DFT results

Q: What does DFT (r2SCAN) give for TiZrRb4Sb4 (I222)?
A: The heat of formation is -0.63 eV atom⁻¹.

Task: estimate the OFR2 result for Al6ScCa (P4/mmm) (ε_biax = -1.5% in the (001) plane).
Answer: density of states within about 0.2 eV of the Fermi energy 0.341 states/eV per atom

Task: estimate the DFT (PBEsol) result for ZnCu2La2 (Immm).
Answer: density of states within about 0.2 eV of the Fermi energy 0.851 states/eV per atom

Q: What does r²SCAN+rVV10 give for GeBi2Te4 (R-3m) (-3.6% uniaxial strain along [11-20])?
A: The hole effective mass (harmonic mean over directions) is 0.182 m₀, the strain energy is 8.413 meV per atom and the uniaxial tensile stress (negative in compression) is -2.314 GPa.

Q: What does DD-RSH-CAM give for ZnCdHg4Se2Te4 (C2)?
A: The calculated lowest direct band-gap energy E_dir is 1.941 eV.

Task: estimate the hybrid DFT (HSE06) result for Bi4Li3La3 (I-43d).
Answer: calculated lowest direct band-gap energy E_dir 0.749 eV

Task: estimate the DFT (r2SCAN) result for BWO (Aea2) (ε_biax = -4.5% in the (001) plane).
Answer: calculated bandgap 2.30 eV

Q: What does vdW-DF-C09 give for IrO2 (P42/mnm) (+2.25% shear strain between [100] and [001])?
A: The density of states within about 0.2 eV of the Fermi energy is 0.471 states/eV per atom, the strain energy is 1.846 meV per atom and the shear component of the stress tensor is 2.464 GPa.